Simulation summary

According to r²SCAN, monoclinic Zn3PtMg (space group P21/m) has a shear modulus of 41.0 GPa, a Young's modulus of 107 GPa, a Poisson ratio of 0.30, a density of 8.75 g/cm³, a hydrostatic bulk modulus of 88.1 GPa and a universal anisotropy index of 0.73.
According to r²SCAN, K4Al2Nb11O20F (space group I4/mmm) has a shear modulus of 88.0 GPa, a Young's modulus of 222 GPa, a Poisson ratio of 0.26, a density of 5.32 g/cm³, a hydrostatic bulk modulus of 154 GPa and a universal anisotropy index of 0.12.
According to r²SCAN, FePdCu (space group C2/m) has a shear modulus of 58.4 GPa, a Young's modulus of 157 GPa, a Poisson ratio of 0.35, a density of 9.64 g/cm³, a hydrostatic bulk modulus of 172 GPa and a universal anisotropy index of 1.7.
According to r2SCAN+rVV10, triclinic CoAu2(CN)8·8H2O (space group P-1) has a shear modulus of 8.4 GPa, a Young's modulus of 22.3 GPa, a Poisson ratio of 0.32, a density of 2.65 g/cm³, a hydrostatic bulk modulus of 17.4 GPa and a universal anisotropy index of 4.3.
According to r²SCAN, Cr5P4 (space group I4/m) has a shear modulus of 69.4 GPa, a Young's modulus of 153 GPa, a Poisson ratio of 0.11, a density of 4.87 g/cm³, a hydrostatic bulk modulus of 65.0 GPa and a universal anisotropy index of 0.47.
According to r²SCAN, orthorhombic InAu6Ag (space group Amm2) has a shear modulus of 17.7 GPa, a Young's modulus of 50.8 GPa, a Poisson ratio of 0.44, a density of 16.3 g/cm³, a hydrostatic bulk modulus of 134 GPa and a universal anisotropy index of 1.0.
According to r²SCAN, hexagonal In3ZnY8 (space group P63mc) has a shear modulus of 26.7 GPa, a Young's modulus of 69.1 GPa, a Poisson ratio of 0.29, a density of 5.55 g/cm³, a hydrostatic bulk modulus of 55.4 GPa and a universal anisotropy index of 0.32.
According to r²SCAN, tetragonal AlGaCo4Mn2 (space group P4/mmm) has a shear modulus of 109 GPa, a Young's modulus of 275 GPa, a Poisson ratio of 0.26, a density of 8.06 g/cm³, a hydrostatic bulk modulus of 194 GPa and a universal anisotropy index of 1.3.
At the r2SCAN+rVV10 level, monoclinic VTi2Te4 (space group C2/m) shows a shear modulus of 38.3 GPa, a Young's modulus of 93.9 GPa, a Poisson ratio of 0.23, a density of 6.36 g/cm³, a hydrostatic bulk modulus of 56.9 GPa and a universal anisotropy index of 0.32.
At the r²SCAN level, rhombohedral YAgSe2O8 (space group R-3) shows a shear modulus of 14.8 GPa, a Young's modulus of 39.3 GPa, a Poisson ratio of 0.33, a density of 4.78 g/cm³, a hydrostatic bulk modulus of 37.1 GPa and a universal anisotropy index of 0.85.
At the r²SCAN level, tetragonal Ga8Pd4Sr (space group I4/mmm) shows a shear modulus of 46.1 GPa, a Young's modulus of 120 GPa, a Poisson ratio of 0.30, a density of 8.19 g/cm³, a hydrostatic bulk modulus of 102 GPa and a universal anisotropy index of 0.12.
At the r²SCAN level, monoclinic Bi2AgS3Cl (space group P21/m) shows a shear modulus of 18.4 GPa, a Young's modulus of 49.2 GPa, a Poisson ratio of 0.34, a density of 6.59 g/cm³, a hydrostatic bulk modulus of 50.3 GPa and a universal anisotropy index of 0.53.
According to r²SCAN, tetragonal Ga2InZn2 (space group I4/mmm) has a shear modulus of 27.9 GPa, a Young's modulus of 72.6 GPa, a Poisson ratio of 0.30, a density of 6.92 g/cm³, a hydrostatic bulk modulus of 61.0 GPa and a universal anisotropy index of 0.69.
At the r²SCAN level, rhombohedral NaMnC3N3 (space group R-3) shows a shear modulus of 14.9 GPa, a Young's modulus of 39.0 GPa, a Poisson ratio of 0.31, a density of 2.23 g/cm³, a hydrostatic bulk modulus of 34.3 GPa and a universal anisotropy index of 1.1.
According to r²SCAN, orthorhombic Ru2BiLaO7 (space group Imma) has a shear modulus of 82.2 GPa, a Young's modulus of 216 GPa, a Poisson ratio of 0.31, a density of 7.80 g/cm³, a hydrostatic bulk modulus of 190 GPa and a universal anisotropy index of 0.05.
At the r²SCAN level, LiAl(CN2)2 (space group Pbcn) shows a shear modulus of 48.0 GPa, a Young's modulus of 125 GPa, a Poisson ratio of 0.30, a density of 2.39 g/cm³, a hydrostatic bulk modulus of 89.3 GPa and a universal anisotropy index of 3.4.